r2SCAN+rVV10 on rescaled r2SCAN geometries gives Cl interstitial migration in Si2 Zr1 (Cmcm) (at rest Cl takes a site of Si and pushes that atom out) (remark: not checked against measurements; reaching this path from the most stable site may cost more) a migration barrier for diffusion within the (010) plane (without zero-point energy) of 1.26 eV and a migration barrier for diffusion within the (010) plane (with zero-point energy from r2SCAN) of 1.25 eV.
RPBE predicts that a single molybdenum adatom on Cu(111) whose surface layer is a quarter Co (remark: the same calculation in r2SCAN+rVV10 missed its lab check on metal adatoms; functionals disagree on its spin; the added element's arrangement is assumed) has an adsorption energy from the free atom (negative if bound) of -2.877 eV.
HSE06 gives a Ga_Al-V_Al pair in α-Al2O3 (charge 0, spin 3/2, about C1 symmetry, nucleus: O with 3 Al at 1.85 to 2.06 Å and 1 Ga at 2.05 Å, 2.34 Å from the atom with the most spin) (remark: a state with opposed spins is lower; the ground state is unsure) an isotropic ¹⁷O hyperfine coupling a of -10.6 MHz, an axial ¹⁷O hyperfine coupling b (A∥ = a + 2b) of -8.06 MHz, a quadrupole coupling eQVzz/h of ¹⁷O of 3.41 MHz, a field-gradient asymmetry η of 0.62, a net spin on the atom (in its Voronoi cell) of 0.139 electrons and a net s spin on the atom (in its PAW sphere) of 0.005 electrons.
r2SCAN gives the (10-11) surface of Li1 O3 Ta1 (R3c) (LiNbO3-type structure, 16.9 Å slab, with a stepped cut in a cell of 5.47 × 9.09 Å at 86°, on one of the slab's two faces, for the O atom 0.48 Å below the outermost atom) (remark: may depend on the slab's thickness; the slab may have begun to change phase, so it may depend on the thickness) a Bader charge of -1.27 e and a shortest O-Ta distance of 1.814 Å.
r2SCAN on r2SCAN+rVV10 geometries gives a Cl atom (bonded to Ga; one of 3 alike) of intact adsorbed GaCl3 on Si(100)-(2×1), with one OH and one H on each dimer, and every OH on the same side of the row (coverage 0.85 per nm²) (remark: the surface is metastable, as it has a lower form) a Bader charge of Cl (ground state) of -0.59 e, a Bader charge of Cl (with the core hole, counting its charge) of 0.10 e, an adsorbate's gain of Bader electrons with the core hole (which overstates the charge transfer) of 0.11 and a range of the initial-state Cl 2p3/2 shifts over the like atoms (highest less lowest) of 0.23 eV.
LAK with a full core hole on r2SCAN geometries gives an O atom (neighbours Ga at 1.77 Å (which has 4 O), Zn at 1.86 Å (4 O), Ga at 1.88 Å (4 O)) in gallium zinc oxide (amorphous, 5 Ga per 1 Zn) (defect-free, quenched sample 2, 1 eV broadening, energy scale calibrated to ZnO's measured peak) (remark: not checked against measurements; a learned potential made the glass) a peak cross-section of the O K-edge absorption (1st of 3 peaks) of 1.20 Mb, a peak cross-section of the O K-edge absorption (2nd of 3 peaks) of 1.02 Mb and a peak cross-section of the O K-edge absorption (3rd of 3 peaks) of 0.39 Mb.
r2SCAN+rVV10 gives the band of the torsion of CH3 bonded to C (mixed with the Hf-N stretch of N bonded to two C and Hf; one mode per cell) at the reacting site before the step (O)2Hf(NEtMe)2* + H2O → (O)2Hf(NEtMe)(OH)* + HNEtMe (earlier: Hf(NEtMe)4 binds at O-H and loses NEtMe as HNEtMe, then the grafted group loses NEtMe as HNEtMe to another O-H) on amorphous SiO2 with 4.1 OH per nm² (1.5 nm² cell) (remark: one small patch, and a learned potential made the glass; less sure, as it couples to atoms that were held) a share of the named motion in the band of 44 %.
TASK on r2SCAN geometries gives MgZnO2 (Pmc21) with Al on 12.5% of the Zn sites (2.6×10²¹ cm⁻³) (ordered alloy, periodic array of neutral dopants, at the undoped r2SCAN lattice, no spin-orbit coupling) (remark: not checked against measurements) a Fermi level above the conduction band edge (undoped host with as many electrons in rigid bands) of 1.484 eV and a density of states at the Fermi level (undoped host with as many electrons in rigid bands) of 3.4e+21 per eV per cm³.
PBE0-D3(BJ) on r2SCAN+rVV10 geometries predicts that the reaction Si-CH3 + HBr → Si-Br + CH4 of one molecule with one Si-CH3 bond in OSG network (SiCOH) of composition Si30C10O55H30 with a third as many CH3 groups as silicon atoms (at one 1.83 Å bond picked as typical, with the attacked Si bonded to 3 O and 1 C, and the leaving C to 3 H and 1 Si at angles of 110°, 111° and 111° to the bond) (remark: the glass is a bond-switching model) has a computed gap of the cell at Γ (before the molecule comes) of 8.00 eV, a computed gap of the cell at Γ (with the molecule beside it, before it reacts) of 7.25 eV, a computed gap of the cell at Γ (at the transition state) of 5.78 eV and a computed gap of the cell at Γ (in the product) of 7.69 eV.
harmonic transition-state theory on RPBE//rev-vdW-DF2 gives RuO4(ad) → RuO3(ad) + O(ad) on RuSi(110) (CsCl prototype, Ru/Si-terminated) with CH3 precoverage 7.2 nm⁻² (0.97 nm² cell) (remark: the surface itself rearranges; no saddle, and the path may rise further; may be too fast, as any rise to the separated fragments isn't counted) a log10 of the reaction probability per collision from the gas (300 °C, if the layer doesn't block it) of 0.0.
r2SCAN+rVV10 predicts that the reaction As-Se + HCl → As-Cl + H-Se of one molecule with one As-Se bond in amorphous As2Se3 (lowest found in a search over such bonds) (remark: barely checked against measurements; a learned potential made the glass; probably about 0.2 eV too low, to judge by coupled cluster on molecules; the attacked bond doesn't fully break) has a transition-state energy (relative to the free gas and the empty glass) of 0.29 eV.
TASK gives an N vacancy near the interface of HfO2 on GaN(0001) (1.5 Å into the GaN from interface 1, the Ga face, (0001), of GaN against HfO2, at a site bonded to 4 Ga) (remark: one site in one model; a metastable level in HSE06; the defect moves or rebonds away from this site; includes a wider rearrangement of the stack; not converged with the cell's size; the same calculation in HSE06 missed its lab check) a transition level above valence band of GaN (+3/+2) of 1.19 eV.
PBEsol on HSE06 geometries gives C on O's site next to Ti on Hf's site in HfZrO4 (Pc) (polar orthorhombic phase, Hf and Zr in alternate (001) planes, charge +1, spin 1/2, on the O site with 2 Hf and 1 Zr at a mean 2.11 Å, about C1 symmetry, nucleus: Hf with 6 O at 2.10 to 2.29 Å and 1 C at 2.29 Å, 2.29 Å from the atom with the most spin) (remark: this charge is never the stable one) a net spin on the atom (in its Voronoi cell) of 0.060 electrons.
HSE06 gives a S_P-V_In pair in zinc-blende InP (F-43m) (charge 0, spin 1, about Cs symmetry, nucleus: In with 4 P at 2.55 to 2.57 Å, 2.55 Å from the atom with the most spin, mean of 2 alike) (remark: the ground state is unsure) a net spin on the atom (in its Voronoi cell) of 0.006 electrons, a net s spin on the atom (in its PAW sphere) of -0.004 electrons, a net p spin on the atom (in its PAW sphere) of -0.003 electrons and a net d spin on the atom (in its PAW sphere) of 0.010 electrons.
HSE06 predicts that a single absorbed water molecule (intact H₂O or 2 OH) in bulk amorphous Ga-Zn oxide, Ga:Zn = 1:1 (mean over sites beside voids) (remark: a learned potential made the glass; not checked against measurements, and a related check on crystals missed) has an energy as two hydroxyls less that as the whole molecule of -0.35 eV.
RPBE//rev-vdW-DF2 gives the reaction RhCp(CO)2* → Rh(cyclo[CCHCHCHCH])(CO)2* + H* on Rh(211) precovered with 11.2 H per nm² (1.78 nm² cell) (remark: an adsorbate's ring lies on the surface, and has nearly left its metal; the barrier may be too low, as DFT didn't follow the whole path; DFT didn't follow the whole path; the saddle is mainly another motion than the bond's breaking) an activation barrier from the adsorbed reactant of 0.78 eV.